Q: What does LDA give for Sn5Se7 [C2/m, monoclinic]?
A: The formation energy is -0.33 eV per atom.

Task: estimate the PBEsol result for Ag4Sc4CdIn3Al4 [Immm, orthorhombic].
Answer: formation energy -0.32 eV per atom

Task: estimate the HSE06 result for TiMoSi [P-62m] (remark: doubtful: it includes the strain energy of another functional's geometry).
Answer: formation energy -0.64 eV per atom

Q: What does r²SCAN give for YMoN3 [Cmcm, orthorhombic]?
A: The formation energy is -1.11 eV per atom.

Q: What does HSE06 give for Hf2ZrCrN4 [Pmmm, orthorhombic]?
A: The formation energy is -1.50 eV per atom.

Task: estimate the HSE06 result for Mn2Sn3O8 [C2/m].
Answer: formation energy -1.71 eV per atom

Task: estimate the HSE06 result for HfZrN2 [P321, trigonal] (remark: doubtful: it includes the strain energy of another functional's geometry).
Answer: formation energy -1.59 eV per atom

Task: estimate the HSE06 result for Nb2Co7 [C2/m, monoclinic] (remark: doubtful: it includes the strain energy of another functional's geometry).
Answer: formation energy -0.01 eV per atom

Q: What does MACE-MPA-0 (machine-learned potential) give for ScAlGa2Nb4O16 [P1]?
A: The formation energy is -2.72 eV per atom.

Task: estimate the HSE06+D3(BJ) result for a nanosheet of HfTaS2Se2 [C2/m, monoclinic] (1L) (remark: doubtful: it includes the strain energy of another functional's geometry).
Answer: formation energy -1.16 eV per atom

Task: estimate the PBEsol result for Li2AgMnCl6 [P1, triclinic].
Answer: formation energy -1.23 eV per atom

Q: What does PBEsol give for Sc2RuGeSi [C2/m, monoclinic]?
A: The formation energy is -0.93 eV per atom.

Task: estimate the HSE06 result for Cr3Pt5 [Cmmm, orthorhombic].
Answer: formation energy -0.36 eV per atom

Task: estimate the PBEsol result for Hf3ZrAl2 [P-3m1, trigonal].
Answer: formation energy -0.30 eV per atom

Q: What does HSE06 give for Y7Ni2TeSe [Imm2]?
A: The formation energy is -0.84 eV per atom.

Task: estimate the vdW-DF-C09 result for Sr5CaO6 [C2/m, monoclinic] (remark: doubtful: it includes the strain energy of another functional's geometry).
Answer: formation energy -3.25 eV per atom

Q: What does PET-MAD-S 1.6 (machine-learned potential) give for Pb4MgSeS4 [I4/m, tetragonal]?
A: The formation energy is -0.86 eV per atom.

Q: What does r²SCAN give for MgPb2Sn2Se5 [Imm2]?
A: The formation energy is -0.69 eV per atom.

Q: What does r²SCAN+D3(BJ) give for Ga2Ge2TeS [P2/m, monoclinic]?
A: The formation energy is -0.40 eV per atom.

Task: estimate the r²SCAN+D3(BJ) result for CaPtP [Pmc2_1, orthorhombic].
Answer: formation energy -1.30 eV per atom

Task: estimate the PBEsol result for Ta3S5 [P1, triclinic].
Answer: formation energy -1.21 eV per atom

Q: What does PET-OMat-S (machine-learned potential) give for In4Al3P5Sb2 [Cm, monoclinic]?
A: The formation energy is -0.27 eV per atom.

Q: What does r²SCAN give for BaPb3Ti2Nb2O12 [I4mm, tetragonal]?
A: The formation energy is -2.65 eV per atom.

Q: What does SCAN+rVV10 give for a nanosheet of SnGeSb4Te8 [Pm, monoclinic] (1L) (remark: doubtful: it includes the strain energy of another functional's geometry)?
A: The formation energy is -0.04 eV per atom.

Task: estimate the GAM result for Ca7Pd2Au2 [Imm2, orthorhombic] (remark: doubtful: it includes the strain energy of another functional's geometry).
Answer: formation energy -0.37 eV per atom

Task: estimate the HSE06 result for HfZr2Ti3Sn3 [Amm2, orthorhombic] (remark: doubtful: it includes the strain energy of another functional's geometry).
Answer: formation energy -0.48 eV per atom

Q: What does PBEsol give for Zn4SSe3 [Cm, monoclinic]?
A: The formation energy is -0.70 eV per atom.

Task: estimate the LDA result for Sr2P2O7 [C2/m, monoclinic] (remark: doubtful: it includes the strain energy of another functional's geometry).
Answer: formation energy -3.02 eV per atom

Q: What does r²SCAN give for Pt7Zn2 [P-31m]?
A: The formation energy is -0.31 eV per atom.

Q: What does HSE06 give for Y2Cu2Te [P-6m2, hexagonal]?
A: The formation energy is -0.78 eV per atom.

Task: estimate the LDA result for CuSn2 [Fm-3m, cubic] (remark: doubtful: it includes the strain energy of another functional's geometry).
Answer: formation energy 0.01 eV per atom

Task: estimate the HSE06 result for Ga3AlBAs5 [Cm].
Answer: formation energy -0.33 eV per atom